* PdPtCo2Si2 (space group P4mm), Pd_Si⁰ (next to 4 Co, 4 Pd and 1 Pt), 24-atom host supercell, chemical potentials taken from the elemental phases: PBEsol formation energy 3.37 eV
* AlFeSr2O6 (space group P4/mmm), V_Al⁰, 40-atom host supercell, chemical potentials taken from the elemental phases: r2SCAN (remark: doubtful: it includes the strain energy of another functional's geometry) formation energy 13.18 eV
* V2TiHfSe8, Hf_V⁰ in a sheet, 36-atom host supercell, chemical potentials taken from the elemental phases: PET-OMat-S (machine-learned potential) formation energy -1.87 eV
* InCu4Au (space group F-43m), V_Cu⁰, 24-atom host supercell, chemical potentials taken from the elemental phases: optB86b-vdW (remark: doubtful: it includes the strain energy of another functional's geometry) formation energy 0.65 eV
* YBiO2F2 (space group P-4m2), neutral F vacancy, 24-atom cell, from the pure elements: r2SCAN formation energy 5.42 eV
* Rb3PtO4 (space group I4/mmm), neutral Rb interstitial, 32-atom cell, from the pure elements: BEEF-vdW (remark: doubtful: it includes the strain energy of another functional's geometry) formation energy 1.02 eV
* Ga6InP3Sb4 (space group Cm), Ga_Sb⁰ (site 3 of 4), 42-atom host supercell, chemical potentials taken from the elemental phases: PBEsol+D3 (remark: doubtful: it includes the strain energy of another functional's geometry) formation energy 1.01 eV
* Pb3TeO4I2 (space group C2), V_Pb⁰ (site 3 of 3), 30-atom host supercell, chemical potentials taken from the elemental phases: r2SCAN-L (remark: doubtful: it includes the strain energy of another functional's geometry) formation energy 4.22 eV
* MnLiNaS2 (space group P1), Li_Na⁰, 30-atom host supercell, chemical potentials taken from the elemental phases: r2SCAN formation energy 0.04 eV
* AuK5O2Te (space group P4/mmm), V_K⁰ (10-fold site), 36-atom host supercell, chemical potentials taken from the elemental phases: optB86b-vdW (remark: doubtful: it includes the strain energy of another functional's geometry) formation energy 2.38 eV
* Sc7As2Te2 (space group Imm2), V_Te⁰ (7-fold site), 33-atom host supercell, chemical potentials taken from the elemental phases: BEEF-vdW (remark: doubtful: it includes the strain energy of another functional's geometry) formation energy 3.47 eV
* Au2Cu3Zn3 (space group Pmmm), neutral Au vacancy, 32-atom cell, from the pure elements: HSE06 (remark: doubtful: it includes the strain energy of another functional's geometry) formation energy 1.05 eV
* InAuMg2 (space group P4/mmm), B_i⁰, 32-atom host supercell, chemical potentials taken from the elemental phases: HSE06 (remark: doubtful: it includes the strain energy of another functional's geometry) formation energy 2.40 eV
* Mo2N (dimolybdenum nitride) (space group Pmmn), V_N⁰, 24-site supercell, μ_N at the N-rich limit: LDA (remark: doubtful: it includes the strain energy of another functional's geometry) formation energy 2.87 eV
* In6P2As3Sb (space group C2), Sb_P⁰ (site 1 of 2), 36-atom host supercell, chemical potentials taken from the elemental phases: r2SCAN+SOC (remark: doubtful: it includes the strain energy of another functional's geometry) formation energy 0.40 eV
* W2TiZrSi8 (space group C222), V_Si⁰ (next to 9 Si, 1 Ti, 2 W and 2 Zr), 24-atom host supercell, chemical potentials taken from the elemental phases: AM05 (remark: doubtful: it includes the strain energy of another functional's geometry) formation energy 2.20 eV